Calculated properties

According to r2SCAN-D4//ωB97X-D3(BJ), the gas-phase dissociative electron attachment e⁻ + PO(OH) → PO + OH⁻ (remark: not checked against measurements) has a thermodynamic energy threshold E<sub>thr</sub> at 0 K of 3.03 eV.
At the PBE0-D3(BJ)//ωB97X-D3(BJ) level, the gas-phase electron-impact dissociative ionization ScI<sub>2</sub>(OH) + e⁻ → OH⁺ + ScI<sub>2</sub> + 2e⁻ (remark: not checked against measurements) shows a thermodynamic energy threshold E<sub>thr</sub> at 0 K of 18.28 eV.
At the PBE0-D3(BJ)//ωB97X-D3(BJ) level, the gas-phase dissociative ionization e⁻ + ZnF(acac) → Zn(acac) + F⁺ + 2 e⁻ (acac: acetylacetonato) (remark: not checked against measurements) shows a thermodynamic energy threshold E<sub>thr</sub> at 0 K of 22.60 eV.
At the CCSD(T)//ωB97X-D3(BJ) level, the reaction IrOBr<sub>4</sub>(g) + e⁻ → IrOBr<sub>3</sub>⁺(g) + Br(g) + 2e⁻ (remark: not checked against measurements; some of this molecule's thresholds have a large triples correction) shows a thermodynamic energy threshold E<sub>thr</sub> at 0 K of 10.36 eV.